Calculated properties

At the r2SCAN level, wurtzite ZnS [P63mc] (+0.75% uniaxial strain along [1-100]) shows an elastic strain energy of 0.273 meV atom⁻¹ and a uniaxial stress (+ tensile, − compressive) of 0.715 GPa.
At the r²SCAN+D3(BJ) level, Sn3TiS3Se5 [P3m1] (ε_[1-100] = -0.8%, uniaxial) (remark: doubtful) shows an elastic strain energy of 0.554 meV atom⁻¹ and a uniaxial stress (+ tensile, − compressive) of -0.921 GPa.
At the r2SCAN level, AlGa2In3Sb6 [P-4m2] shows a calculated smallest direct gap of 0.300 eV.
According to vdW-DF-cx, AlB2N3 [Cm] (ε_[100] = -1%, uniaxial) has a volume per atom of 8.6 A^3/atom.